1. VCrTlI₆ (P312), (112̄0) face, 3.5 Å thick: HSE06 magnetic moment 0.67 μB per atom
2. PtCo₅MoNb (P1): r²SCAN magnetic moment 0.50 μB per atom
3. Cu₃Ni₂RhCo (P2₁/m): r²SCAN magnetic moment 0.58 μB per atom
4. Ni5Si (Pmmn), (010) surface, 10.9 Å film: PBEsol magnetic moment 0.18 μB per atom
5. Ni₃Ir (P4/mmm), (110) face, 5.5 Å thick: LDA magnetic moment 0.40 μB per atom
6. Co₂Rh (P4/nmm), (101) face, 10.0 Å thick: r²SCAN magnetic moment 1.54 μB per atom
7. CrRu2 (P63/mmc), (10-10) surface, 14.2 Å film: r²SCAN (remark: doubtful: the run may have ended in a false, metastable or unconverged electronic or spin state) magnetic moment 0.11 μB per atom
8. Ta2Cr2MoFe (C2/m): r²SCAN magnetic moment 0.61 μB per atom
9. Cd₂Dy (P6/mmm), (112̄0) face, 4.9 Å thick: r²SCAN magnetic moment 1.70 μB per atom
10. Cs2IrOCl5 (Cmcm), (001) surface, 17.3 Å film: r²SCAN magnetic moment 0.22 μB per atom
11. NiPdPtCo (I4̄m2), (100) face, 5.6 Å thick: SOGGA magnetic moment 0.92 μB per atom
12. MoMnP₂ (P6₃/mmc), (112̄0) face, 6.4 Å thick: r²SCAN (remark: doubtful: the cell isn't fully relaxed) magnetic moment 0.75 μB per atom